4H-SiC (space group P63mc), Cl on C's site next to Ti on Si's site, 4H polytype, charge +2, spin 1/2, on the quasi-cubic site of C and the quasi-cubic site of Si, about Cs symmetry, nucleus: Si with 3 C at 1.82 to 1.83 Å and 1 Cl at 2.28 Å, 3.9 Å from the atom with the most spin, mean of 2 alike; r²SCAN on HSE06 geometries; net spin within the atom's Voronoi cell: 0.014 electrons
HCl adsorbed on the Ru/Si-terminated (110) facet of RuSi with CsCl-type structure at an Cl precoverage of 7.2 per nm², supercell area of 0.97 nm²; rev-vdW-DF2 (remark: an adsorbed state may be short-lived); net charge of the adsorbed species by Bader analysis: -0.04 e; adsorption-induced work function change: 0.10 eV; maximum harmonic vibrational wavenumber of the adsorbate: 2350 cm^-1
(101) surface of α-cristobalite SiO₂ with 4.9 Q³ silanols/nm², band of the Si-O stretch of OH bonded to Si (mixed with the motion of the slab's own bonds; bend of OH bonded to Si; the lower in wavenumber of 2 such; 2 modes per cell) at the reacting site after the step O-Hf(C5H5)2Cl* + H2O → O-Hf(C5H5)2(OH)* + HCl (earlier: HfCp2Cl2 binds at O-H and loses Cl as HCl), 1.6 nm² surface cell; r²SCAN+rVV10 (remark: such values missed their lab check in r2SCAN+rVV10; the product may have lower forms); intensity-weighted band centre (harmonic): 907 cm^-1
x = 1.75 composition of a-SiOₓ modeled by Si₄₀O₇₀, reaction Si-Si + H2 → Si-H + H-Si of one molecule with one Si-Si bond, 2 typical bonds, averaged; rev-vdW-DF2 on r²SCAN+rVV10 geometries (remark: the same calculation in r2SCAN+rVV10 missed its lab check on reaction energies; the glass is a bond-switching model; many such bonds gave no path); overall reaction energy from the free gas molecule and guest-free glass to the product (negative if downhill): 0.45 eV
otherwise clean AlN(10-10), reaction H2O(g) + Cl* → OH* + HCl(g) (exchange with a surface group; the molecule's H atom bonds to the surface group's Cl atom, and the rest of the molecule stays on the surface) at a surface Al atom, a neighbouring N bears H, 1.23 nm² cell; transition-state theory on ωB97M-V//r²SCAN+rVV10 (remark: not checked against measurements; a barrierless path may exist; the products lie above the transition state; the saddle may be that of another motion); log10 r (r in s⁻¹ per free site), from the gas phase at 1 Torr and 1100 °C: 2.0; log10 r (r in s⁻¹ per free site), from the gas phase at 1 Torr and 1350 °C: 2.2; log10 r (r in s⁻¹ per free site), from the gas phase at 1 Torr and 1600 °C: 2.4
amorphous In-Ga oxide (In:Ga = 1:5), H atom (of a hydroxyl; nearest O at 0.989 and 1.79 Å; its O has Ga at 1.86 Å (which has 4 O), In at 2.32 Å (4 O)) at interstitial H (charge -1; as a hydroxyl; nearest metals Ga at 2.4 Å, In at 2.6 Å, Ga at 2.7 Å, Ga at 2.9 Å and Ga at 2.9 Å); HSE06 on r²SCAN geometries (remark: such values missed their lab check, which had only other elements; a learned potential made the glass; metals trap two of the electrons, and in HSE06 such forms are almost never as stable as charge +1); electric quadrupole coupling constant C_Q of the ²H nucleus: 0.221 MHz; quadrupolar asymmetry parameter η_Q: 0.13
initially bare Mo(110), then modified (added F: 10.7 per nm²), recoil ejection of F from the surface, kick along the outward normal to the F atom, which has 2 F-Mo bonds to the surface and is outermost, 0.84 nm² cell at 0 K; PBEsol on r²SCAN geometries (remark: the same calculation in r2SCAN missed its lab check on differences between elements' cohesive energies); neutral F removal energy at frozen geometry: 5.51 eV
dimer-reconstructed Si₀.₅Ge₀.₅(100) bearing OH on Si and H on Ge in all dimers, in an alternating left-right pattern along the row, C atom (in CH3; bonded to 3 H, and to Si of the surface) of reacted AlMe3 (split into C2H7AlO (with OH from the slab, with no bond to the surface) and CH3 (on Si)), 0.82 nm⁻² coverage; HSE06 ΔSCF on r²SCAN+rVV10 geometries (remark: its lab check passed, but had no case like this; one random arrangement of the alloy; other products may be lower); binding energy E_b of the carbon 1s level with respect to the vacuum level of the surface without adsorbates (calibrated to one measured line): 288.57 eV
amorphous In-Ga-Zn-O (In:Ga:Zn = 10:1:1), O atom (bonded to 3 In; 2.70 Å from the defect) (the higher in coupling of 2 such) at an O vacancy with one H 2.1 Å away (charge -1; as H on metal; the missing O was bonded to 3 In and 1 Zn; the metals nearest to the vacant site are In at 1.6 Å, In at 1.8 Å, Zn at 2.4 Å, In at 2.8 Å and In at 3.5 Å); LAK on r²SCAN geometries (remark: such values missed their lab check; a learned potential made the glass; it may ionize in a larger cell; metals trap two of the electrons, and in HSE06 such forms are almost never as stable as charge +1); C_Q(¹⁷O): 5.42 MHz
2H-WSe2 (P63/mmc) with Br on 1.56% of the Se sites (5.0×10²⁰ cm⁻³), bulk layered crystal, periodic array of neutral dopants, at the undoped r2SCAN+rVV10 lattice, no spin-orbit coupling; r²SCAN on r²SCAN+rVV10 geometries (remark: not checked against measurements); height of the Fermi level above the conduction band bottom in the undoped crystal with the same free-electron density and a uniform neutralising background: 0.133 eV
fluorite CeO₂, Pᵢ; DD-RSH-CAM (remark: a lower state may be missing; r2SCAN misplaces the host's 4f levels; an unsure finite-size correction; this method missed its lab check); (5+/4+) thermodynamic transition level above the valence band edge: 3.06 eV; (5+/4+) thermodynamic transition level below the conduction band edge: 2.07 eV
amorphous In-Ga-Zn oxide (In:Ga:Zn = 1:2:1), O atom (neighbours Zn at 1.92 Å (which has 3 O), Ga at 2.00 Å (4 O), Zn at 2.10 Å (5 O), In at 2.11 Å (4 O); 2.46 Å from the defect) at an O vacancy holding one H (charge +1; as H on metal; the missing O was bonded to 1 In, 1 Ga and 1 Zn; nearest metals Ga at 1.8 Å, Zn at 2.3 Å, In at 2.6 Å, Ga at 3.2 Å and Zn at 3.3 Å); LAK ΔSCF on r²SCAN geometries (remark: not checked against measurements; a learned potential made the glass; without the cell's charged background, about 0.2 eV higher per unit of positive charge); O 1s chemical shift in binding energy, referenced to the average of all O sites in the defect-free film: 0.61 eV
acetic acid adsorbed on hydroxylated α-Al2O3(1-102), with 4.1 terminal OH and 4.1 bridging OH per nm², adsorbed as the whole molecule, 0.82 per square nanometre; r²SCAN+rVV10 (remark: a bond of the surface opens); surface distortion energy: 3.79 eV; E_def(adsorbate): 2.79 eV; interaction energy of adsorbate and substrate frozen in their adsorbed geometries: -8.65 eV; E_ads,nl (nonlocal dispersion part of the adsorption energy): -0.38 eV
ZrHfO₄ (space group No. 65), Ce_{Hf}; DD-RSH-CAM (remark: less sure for a partly filled d or f shell; a charge may not be stable; the carriers may be the host's own; not checked against measurements); (1-/2-) thermodynamic transition level above the valence band edge: 6.25 eV; (1-/2-) thermodynamic transition level below the conduction band edge: 0.27 eV
bare monoclinic ZrO2(-111), C atom (bonded to 2 H, O and C; one of 4 alike) of intact adsorbed Si(OEt)4, coverage 0.75 per nm²; r²SCAN ΔSCF on r²SCAN+rVV10 geometries (remark: not checked against measurements); C 1s CLS relative to the free Si(OEt)4 molecule, C bound to 2 H, O and C: -0.33 eV; initial-state part of the C 1s shift (relative to C bonded to 2 H, O and C in gaseous Si(OEt)4): 0.91 eV; final-state (screening) part of the C 1s shift (relative to C bonded to 2 H, O and C in gaseous Si(OEt)4): -1.24 eV
a-Si₃N₄ with 4.3 NH₂/nm² and 4.3 NH/nm², etch step (*N)2(*NH)SiF + HF(g) → (*N)(*NH)SiF2 + *NH (HF breaking the Si-N back bond (to *N)), cleavage of the 1.78 Å bond of the Si initially coordinated by F at 1.61 Å and N at 1.70, 1.78 and 1.82 Å, cell area 1.16 nm²; RPBE//r²SCAN+rVV10 (remark: r2SCAN+rVV10 missed its lab check on barriers; a higher saddle may lie on the way; a proton is already shared or passed in the adsorbed state; its edge-sharing tetrahedra may be unusually reactive; one patch of a glass that a learned potential made; one site of one small amorphous model; the surface is metastable, as it has a lower form); E(TS) − E(adsorbed reactants): 1.49 eV